{"compound": "an As vacancy with added F near the interface of Al2O3 on cation-terminated In0.5Ga0.5As(001)", "system": "4.9 Å into the In0.5Ga0.5As from interface 1, the upper cation-terminated (001) face of In0.5Ga0.5As against Al2O3", "method": "r²SCAN", "remark": "one site in one model; includes a wider rearrangement of the stack; not checked against measurements", "binding energy (positive if bound) relative to interstitial F 6.6 Å into the In0.5Ga0.5As (Fermi level at the VBM of In0.5Ga0.5As) [eV]": 1.94, "binding energy (positive if bound) relative to interstitial F 6.6 Å into the In0.5Ga0.5As (Fermi level at mid-gap of In0.5Ga0.5As) [eV]": 1.75, "binding energy (positive if bound) relative to interstitial F 6.6 Å into the In0.5Ga0.5As (Fermi level at the CBM of In0.5Ga0.5As) [eV]": 1.62}